{"compound": "cubic scandium trialuminide", "space_group": "Pm-3m", "system": "S interstitial (S_i), p(S2) = 1 bar, compound formation neglected", "method": "r²SCAN", "remark": "not checked against measurements", "base-10 logarithm of the solid solubility of sulfur at 100 °C in atoms per matrix atom": -24.4, "base-10 logarithm of the solid solubility of sulfur at 400 °C in atoms per matrix atom": -15.3, "base-10 logarithm of the solid solubility of sulfur at 800 °C in atoms per matrix atom": -11.1}
{"compound": "unimolecular decomposition of MoCl(CO)5(g) to Mo(CO)5(g) and Cl(g)", "method": "B2GP-PLYP-D3(BJ)//ωB97X-D3(BJ)", "remark": "not checked against measurements", "bond dissociation energy at 0 K [eV]": 2.47}
{"compound": "orthorhombic nickel monosilicide", "space_group": "Pnma", "system": "H interstitial (H_i), another low-energy site, H with 2 Ni and 2 Si neighbors, 1.58 Å from the nearest ideal Ni lattice position", "method": "r²SCAN", "remark": "not checked against measurements", "E − E_ref (no ZPE, ref. = most stable site in r2SCAN, with H adjacent to 3 Ni + 2 Si) [eV]": 0.25}
{"compound": "gas-phase elimination of atomic chlorine from SiHFCl⁺ yielding SiHF⁺", "method": "ωB97M-V//ωB97X-D3(BJ)", "remark": "not checked against measurements", "dissociation energy D_0 [eV]": 4.79}
{"compound": "NH2/NH-terminated a-Si3N4 (4.3 NH2 nm⁻², 4.3 NH nm⁻²)", "system": "N atom (bonded to 2 H and N; donating an H bond to N) of intact adsorbed N2H4, adsorption density 0.86 nm⁻²", "method": "r2SCAN ΔSCF on r2SCAN+rVV10 geometries", "remark": "not checked against measurements; one small patch, and a learned potential made the glass; the surface is metastable, as it has a lower form", "N 1s binding energy shift relative to N bonded to 2 H and N in gas-phase N2H4 [eV]": -1.48, "initial-state contribution to the N 1s core-level shift relative to N bonded to 2 H and N in gas-phase N2H4 [eV]": 0.26, "core-hole screening contribution to the N 1s binding energy shift with respect to N bound to 2 H and another N in gaseous N2H4 [eV]": -1.74}
{"compound": "gaseous HfBr(NMe2)3", "system": "name: bromotris(dimethylamido)hafnium", "method": "ωB97M-V//ωB97X-D3(BJ)", "N 2p weight in the hole orbital created by vertical ionization [%]": 66, "H 1s weight in the hole orbital created by vertical ionization [%]": 17, "Hf 5d weight in the hole orbital created by vertical ionization [%]": 8, "RMS radius of the vertically ionized orbital [angstrom]": 1.6}
{"compound": "Cl–V pair (neutral atoms, isolated)", "system": "different orbitals for different spins, lowest state found", "method": "scalar-relativistic LDA", "remark": "unlike r2SCAN's", "Nα − Nβ at R = 1.6 Å": 2}
{"compound": "4H-silicon carbide", "system": "O-vacancy pair (O_C–Va_Si), 4H polytype, charge +1, spin 3/2, on the hexagonal site of C and the quasi-cubic site of Si, about Cs symmetry, nucleus: O with 3 Si at 1.84 Å, part of the defect, 3.52 Å from the atom with the most spin", "method": "HSE06", "remark": "a state with opposed spins is lower; not HSE06's ground state", "isotropic hyperfine interaction with the oxygen-17 nucleus [MHz]": -0.98, "anisotropic part b of the ¹⁷O hyperfine interaction (A∥ = a_iso + 2b) [MHz]": -0.70, "¹⁷O NQCC [MHz]": 6.42, "EFG asymmetry parameter η": 0.04, "∫(ρ↑ − ρ↓) dV over the atom's Voronoi cell [electrons]": 0.020, "site-projected net spin of p character (PAW sphere) [electrons]": 0.010}